DFT results

formula; symmetry; case; theory; remark; result
lanthanum zirconate pyrochlore; -; -; TPSSh; -; "calculated widest gap near the Fermi level 5.030 eV; calculated gap between filled and empty levels 5.030 eV"
Cd2Zn3S2Se3; R3m; (11-20) surface, 6.0 Å film; HSE06; -; ionization energy 6.34 eV
BeY3CrS7; P63; Br substituting for S (site 2 of 3), 1 in 14; TASK; not the ground state; "net spin moment of the cell 7 μB; largest spin moment on one atom 3.662 μB"
triclinic InPS₂Se₂; P1, triclinic; point defect Cl_S (site 1 of 2), 1/12 substitution; PBEsol; -; "net spin moment of the cell 1 μB; largest spin moment on one atom 0.207 μB"